Computed values

When the aqueous cleavage of the Si-O bond of Si(CH3)-O at a corner of the cage Si4O6, whose other corners bear H (a cluster model of a low-k organosilicate) by water (helped by H3PO4) (3 additional explicit water molecules, 1 M etchant, direct pathway without adduct formation) is calculated with PBE0-D3(BJ)/SMD//B3LYP-D4 (remark: this method missed its lab check; the change with temperature is unreliable), the base-10 logarithm of the per-bond Eyring rate in s⁻¹ at 80 °C and an etchant concentration of 1 mol L⁻¹ is 0.3 and the base-10 logarithm of the per-bond Eyring rate in s⁻¹ at 160 °C and an etchant concentration of 1 mol L⁻¹ is 0.7.